First-principles data

Crystal	Symmetry	Theory	Average discharge voltage to a 0.05 V cutoff vs. Li metal [V]	Li storage capacity down to 0.05 V [mAh/g]	ΔV/V (Li half-cell, discharged to 0.05 V) [%]
copper chromium vanadium oxide Cu2CrVO4	P2/m	r²SCAN	0.99	820	84
Sc7Zr3S12	P-3	r²SCAN+rVV10	0.30	661	86
Cu4Ti3O8	P2/m	r²SCAN	0.97	816	61